DFT results

| crystal | functional | remark | thermochemical threshold at 0 K [eV] |
|---|---|---|---|
| Br⁻ production by DEA to gas-phase NFBr with NF as the neutral fragment | ωB97M-V//ωB97X-D3(BJ) | not checked against measurements | -1.82 |